DFT results

LDA (VWN) gives Sr<sub>2</sub>CaSnTe<sub>3</sub>Se [No. 6] (remark: doubtful: it includes the strain energy of another functional's geometry) an energy of mixing from Sr2CaSnTe4 and Sr2CaSnSe4 in the P2/m structure of 13.57 meV/atom.